Calculated properties

| crystal | symmetry | system | theory | remark | result |
|---|---|---|---|---|---|
| amorphous In-Ga-Zn oxide (In:Ga:Zn = 5:1:3) | - | H atom (of a hydroxyl; nearest O at 0.969 and 2.39 Å; its O has In at 2.10 Å (which has 5 O), In at 2.23 Å (6 O)) at interstitial H (charge -1; as a hydroxyl; nearest metals In at 2.5 Å, In at 2.6 Å, In at 2.6 Å, Ga at 2.7 Å and Zn at 3.0 Å) | HSE06 on r²SCAN geometries | such values missed their lab check, which had only other elements; a learned potential made the glass; it may ionize in a larger cell; metals trap two of the electrons, and in HSE06 such forms are almost never as stable as charge +1 | quadrupole coupling C_Q of ²H 0.293 MHz; field-gradient asymmetry η 0.01 |
| GaN(0001), with three Cl for every four top Ga atoms | - | ligand transfer Cl* + Hacac → acac* + HCl, which hands acac to a top Ga atom (originally bonded to 3 N and 2 Cl), 1.05 nm² cell | r²SCAN+rVV10 | this method missed its lab check on barriers; a higher saddle may lie on the way; includes a rearrangement after desorption; other bonds change too; the polar slab has an unscreened field | overall barrier (largest rise from any state to a later one, desorption included) 0.84 eV |
| hydroxylated wurtzite ZnO(10-10), with 3.0 terminal OH, 3.0 bridging OH and 3.0 H2O per nm² | - | Si atom (in C3H9Si; bonded to 3 C, and to O of the surface) of reacted SiMe3Cl (split into C3H10OSi (with OH from the slab, with no bond to the surface) and Cl (on Zn)), coverage 0.75 per nm² | r²SCAN ΔSCF on r²SCAN+rVV10 geometries | its lab check passed, but had no case like this; other products may be lower | core-level Si 2p3/2 binding energy (from the vacuum level of the adsorbate-free surface, calibrated to one measured line) 105.70 eV |
| gaseous GeFCl3 | - | name: trichlorofluorogermane | binary-encounter-Bethe (BEB) theory on G0W0 levels//ωB97X-D3(BJ) | not checked against measurements | total electron-impact ionization cross section at 200 eV 10.2 Å²; total electron-impact ionization cross section at 500 eV 5.99 Å²; total electron-impact ionization cross section at 1000 eV 3.63 Å² |
| aluminum segregated at the Ir(111)∥N-terminated wz-AlN(000-1) coincidence interface | - | solute coverage 1 atom per 0.77 nm², 4:3 coincidence cell, 30° rotation, AlN strained 1% and 1% | DFT (PBEsol) | not checked against measurements; an idealized interface, with no sites tried inside the AlN | segregation energy from a substitutional site in bulk Ir (negative if bound) (most stable site) -0.78 eV |
| Sb-doped (10-12)[1-210] symmetric tilt GB in hcp Ru | - | 1 solute atom per 0.69 nm² | DFT (r2SCAN) | only its sign was checked against measurements | Rice-Wang change in the work of separation per solute atom (negative if embrittling) (solute at its most stable site on either fracture surface) -3.18 eV; change in the work of separation per area (solute at its most stable site on either fracture surface) -0.74 J/m² |
| amorphous indium gallium zinc oxide with an atomic ratio of In:Ga:Zn = 2:1:3 | - | O atom (neighbours Ga at 1.93 Å (which has 5 O), Zn at 1.96 Å (4 O), Zn at 2.07 Å (5 O), In at 2.30 Å (6 O)), defect-free, melt-quenched sample 5, broadened by 1 eV, energy scale aligned to the experimental peak of ZnO | r²SCAN with half a core hole | such values missed their lab check; a learned potential made the glass | onset of the O K-edge absorption (where the cross-section reaches 0.25 Mb) 531.96 eV; centroid of the O K-edge absorption (over 528 to 548 eV) 538.94 eV; peak energy of the O K-edge absorption (1st of 4 peaks) 534.5 eV; peak energy of the O K-edge absorption (2nd of 4 peaks) 537.2 eV; peak energy of the O K-edge absorption (3rd of 4 peaks) 539.4 eV; peak energy of the O K-edge absorption (4th of 4 peaks) 542.9 eV |
| Mo hopping along the Ir/TiN coincidence interface (Ir(111) ∥ TiN(111), Ti-terminated) | - | 16:13 supercell match, relative rotation 13.9°, with the strain (0.8% and 0.8%) applied to TiN | RPBE | the same calculation in r2SCAN missed its lab check; an idealized interface; metastable, as the host can rebuild around the defect | activation energy including any defect formation (along [-101]) 3.92 eV; activation energy including any defect formation (along [1-21]) 3.92 eV; activation energy in the easiest direction minus the bulk's -0.46 eV; activation energy in the easiest direction minus the bulk's, plus the segregation energy -0.27 eV |
| reaction Ni(tmeda)(C2H5)Cl* + H* → Ni(tmeda)Cl* + C2H6* on Al-terminated NiAl(100) | - | tmeda: tetramethylethylenediamine | RPBE//rev-vdW-DF2 | a bond is so stretched that an adsorbate may be little more than its pieces; a pose with a barely broken bond is lower; an earlier saddle may be higher | activation barrier from the separately adsorbed reactants 0.13 eV |
| α-Al2O3(1-102) following HBr adsorption on the bare surface to θ = 6.6 nm⁻² | - | surface unit cell of 1.22 nm² | r²SCAN+rVV10 | a rebuilt layer, which a real surface needn't reach | mean Bader charge (added H bonded to 1 O) 0.62 e; mean H-O bond length (added H bonded to 1 O) 0.988 Å |
| O vacancy next to 2 substitutional N on 2 neighboring O sites, near the interface of amorphous HfO2 on amorphous In2O3 | - | 1.0 Å from interface 1 on the amorphous HfO2 side | TASK | one site in one model; one charge is only metastable; involves a charge at which two N have bonded as N2 or its anion; the defect moves or rebonds away from this site; a nearby site is lower; a lower state of another sort isn't counted; includes a wider rearrangement of the stack; an unsure charge correction; its depth differs with its charge; the same calculation in HSE06 missed its lab check | transition level above valence band of amorphous In2O3 (+5/+4) 3.36 eV |
| monoclinic ZrO2 | P21/c | Ga on Zr's site next to Ge on Zr's site, charge -1 | DFT (r2SCAN) | - | Bader charge of O (one atom 3.0 Å from the defect's centre) -1.33 e; Bader charge of O (one atom 3.4 Å from the defect's centre) -1.30 e; Bader charge of O (one atom 3.7 Å from the defect's centre) -1.34 e; Bader charge of O (one atom 3.8 Å from the defect's centre) -1.30 e; Bader charge of O (one atom 3.9 Å from the defect's centre) -1.31 e; Bader charge of Zr (one atom 3.9 Å from the defect's centre) 2.66 e |
| Si(100)-(2×1):H with one H bonded to each Si of every dimer | - | band of the antisymmetric C-H stretch of CH3 bonded to O (6 modes per cell) at the reacting site after the step Si-H* + Hf(OMe)4 → Si-Hf(OMe)3* + MeOH, 1.2 nm² supercell | r²SCAN+rVV10 | the product may have lower forms | mean length of the stretching bonds 1.095 Å; Cartesian force constant between the bond's two atoms (along the bond) 29.1 eV/Å² |
| monoclinic Ga2O3 | - | Mn substituting for Ga (Mn_{Ga}), Ga octahedral site, q=+1, 3 unpaired spins | DFT (r2SCAN) | - | distance from Mn to O (the 5th to 6th nearest O) 1.98 Å; stretching force constant between Mn and O (the 5th to 6th nearest O) 3.5 eV/Å² |
| Zn2SnO4 (P4122):Zr_Sn 25%, 3.1×10²¹ cm⁻³ | - | periodic dopants in charge state q = 0, undoped lattice parameters from r2SCAN, w/o SOC | HSE06 on r²SCAN geometries | this method missed its lab check | calculated change in the band gap on doping (between the host-like band edges) 0.329 eV |
| aqueous cleavage of the Si-N bond of Si(OPO(OH)2)(OH)2-NHSiH3 (a cluster model of nitride in phosphoric acid) by two HF | - | extra explicit H2O: 3, etchant: 1 mol/L, preassociated, mechanism: associative | ωB97M-V/C-PCM//B3LYP-D4 | this method missed its lab check | Gibbs energy of the product complex relative to the separated reactants (25 °C) -88.3 kJ/mol |
| single H substituting for one O in amorphous Sn–Zn oxide of composition Sn:Zn = 1:2 | - | 12 potential electron traps sampled, Fermi level at the conduction band bottom | DFT (r2SCAN) | a learned potential made the glass; not checked against measurements | share of sites whose stable charge is +1 100 % |
| gaseous SnF2(NH2) | - | name: amidodifluorotin | binary-encounter-Bethe (BEB) theory on Hartree-Fock orbitals with an ωB97M-V threshold | this method missed its lab check | peak total electron-impact ionization cross section 7.32 Å² |
| ScAl | Pm-3m | La on Al's site | PBEsol on r²SCAN geometries | not checked against measurements; may not be converged with the cell's size | solution energy (against bulk La and bulk Al) 2.60 eV |
| amorphous MgAl2O4 | - | one triplet O2 molecule, at one cell's bottleneck, in a ring of 4 Al, 1 Mg and 5 O atoms, centred 1.93 Å from the nearest atom of the undisturbed glass, closest contact O to Al 2.22 Å, at the transition state | r²SCAN+rVV10 | a learned potential made the glass; bonds of the glass change; the search can miss sites where the gas takes an electron or reacts; for the intact gas, which may also react with the glass; the gas is partly an ion, which semilocal DFT favours; some of the gas's spin passes to the glass; one of the path's saddles is unconfirmed, so the barrier may be too low; a lower path may be missing | harmonic wavenumber of the guest with the glass held still (highest mode) 1230 cm-1; harmonic wavenumber of the guest with the glass held still (2nd highest mode) 360 cm-1; harmonic wavenumber of the guest with the glass held still (3rd highest mode) 300 cm-1; harmonic wavenumber of the guest with the glass held still (4th highest mode) 240 cm-1; harmonic wavenumber of the guest with the glass held still (5th highest mode) 240 cm-1 |
| non-crystalline Ga-Zn oxide of metal composition Ga:Zn = 2:1 | - | O atom (bonded to 1 Ga and 2 Zn at 1.81 to 1.92 Å), quenched structure 7, no defects | DFT (r2SCAN) | such values missed their lab check; a learned potential made the glass | quadrupole coupling C_Q of ¹⁷O 5.73 MHz; field-gradient asymmetry η 0.52 |
| restructured form of amorphous SiO2 with F | - | one impact of a neutral 50 eV Ar atom, normal incidence, impact parameters 0.56 Å to F (1.4 Å deep) and 0.92 Å to Si (2.3 Å deep), slab at 0 K, depth measured from the topmost host atom, positive inward | r²SCAN molecular dynamics | one trajectory, not a mean; a learned potential made the glass | kinetic energy of the projectile (at 0.8 fs) 50.02 eV; kinetic energy of the projectile (at 5 fs) 49.87 eV; kinetic energy of the projectile (at 9.2 fs) 47.91 eV; kinetic energy of the projectile (at 13.7 fs) 35.50 eV; kinetic energy of the projectile (at 15.7 fs) 26.55 eV; kinetic energy of the projectile (at 19.9 fs) 15.06 eV |
| MoOCl4 adsorbate on Si-terminated Mo3Si(110) bearing 7.4 Cl atoms nm⁻² | - | 1.35 nm² surface supercell | RPBE//rev-vdW-DF2 | the same calculation in rev-vdW-DF2 missed its lab check on clean surfaces; the layer rearranges into a higher form than its reference, and a lower one may exist; it binds differently on the clean surface | change in adsorption energy from the clean surface (positive if weaker) 2.12 eV |
| amorphous indium gallium zinc oxide with an atomic ratio of In:Ga:Zn = 2:3:1 | - | O atom (neighbours Ga at 1.85 Å (which has 4 O), Zn at 2.02 Å (4 O), Ga at 2.15 Å (6 O), In at 2.17 Å (5 O); 3.77 Å from the defect) at an O vacancy (charge +2; the missing O was bonded to 1 In, 2 Ga and 1 Zn; nearest metals In at 2.0 Å, Ga at 2.0 Å, Zn at 2.2 Å, Ga at 2.4 Å and Ga at 3.4 Å) | HSE06 on r²SCAN geometries | such values missed their lab check; a learned potential made the glass; includes a lasting rearrangement of the glass | quadrupole coupling C_Q of ¹⁷O -2.37 MHz; field-gradient asymmetry η 0.15 |
| WOCl4 on Si-terminated tetragonal WSi2(112) with 12.1 preadsorbed O atoms per nm² | - | 1.24 nm² surface supercell | RPBE//rev-vdW-DF2 | the same calculation in rev-vdW-DF2 missed its lab check on clean surfaces; the surface itself rearranges; it may split as it lands; may include a further rebuilding of the surface | adsorption energy (negative if bound) -0.09 eV |
| HBr* dissociation to Br* + H* on Al-terminated ZrAl3(110) (D0₂₃ structure) | - | - | rev-vdW-DF2 | this method missed its lab check | activation barrier from the adsorbed reactant 0.07 eV; energy of the transition state relative to the gas-phase reactant -0.24 eV |
| amorphous indium gallium zinc oxide with an atomic ratio of In:Ga:Zn = 3:2:1 | - | O atom (bonded to 3 In; to 2 In and 1 Ga without the defect; 1.71 Å from the defect) at an O vacancy (charge +2; the missing O was bonded to 3 In and 1 Zn; nearest metals In at 2.3 Å, In at 2.3 Å, Zn at 2.5 Å, In at 2.5 Å and Ga at 3.4 Å) | HSE06 on r²SCAN geometries | such values missed their lab check; a learned potential made the glass; includes a lasting rearrangement of the glass | quadrupole coupling C_Q of ¹⁷O 4.70 MHz |
| Si4O5N2 in the amorphous state | - | reaction Si-O + HBr → Si-Br + H-O of one molecule with one Si-O bond, one site picked for a low-lying TS, d(Si–O) = 1.62 Å, ∠Si–O–Si = 132°, attacked Si bound to 2 O + 2 N, leaving O to 2 Si | r²SCAN+rVV10 | this method missed its lab check on reaction energies; a learned potential made the glass; the attacked bond doesn't fully break | reaction energy (from the free gas and the empty glass, negative if favourable) 0.16 eV |
| second transition state in the aqueous cleavage of the Ge-Ge bond of GeH(GeH3)2-GeH3 (a cluster model of germanium) by F⁻ with NH4⁺ | - | 3 further explicit waters, etchant at 1 mol/L, its parts already together, direct path with no adduct; at this point: Ge-O forms and H transfer | ωB97M-V/SMD//B3LYP-D4 | - | intrinsic atomic orbital charge on the central Ge 0.57 e; intrinsic atomic orbital charge on the leaving Ge -0.11 e; Ge-O Wiberg bond order (forming bond) 0.35 |
| amorphous indium gallium zinc oxide with an atomic ratio of In:Ga:Zn = 3:1:1 | - | O atom (bonded to 3 In and 1 Ga; 2.77 Å from the defect) at an O vacancy holding one H (charge +1; as H on metal; the missing O was bonded to 4 In; nearest metals In at 2.1 Å, In at 2.2 Å, In at 2.6 Å, In at 2.6 Å and In at 3.7 Å) | HSE06 on r²SCAN geometries | such values missed their lab check; a learned potential made the glass | quadrupole coupling C_Q of ¹⁷O -1.52 MHz |
| wurtzite AlN | P6_3mc, no. 186 | C substituting for N (C_{N}), Cs geometry, charge q = +4 | DFT (r2SCAN) | - | bond length C-N (at the defect) 1.295 Å; net spin moment 1 μB |
| elementary step N2H4* → NH2NH* + H* on Rh(111) precovered with 1.9 cyclopentadienyl groups per nm² | - | 1.57 nm² surface supercell | harmonic transition-state theory on rev-vdW-DF2 | this method missed its lab check on clean surfaces' barriers; any barrier to entering the layer is left out | log10 of the reaction probability per collision from the gas (300 °C, if the layer doesn't block it) -0.1 |